Calculated properties

Task: estimate the DFT (r2SCAN) result for Ge migration along the Σ5 (210)[001] symmetric tilt grain boundary in fcc Rh (remark: this method missed its lab check; may depend on the cell's width).
Answer: migration barrier of the Ge interstitial or interstitialcy (along [1-20]) 1.73 eV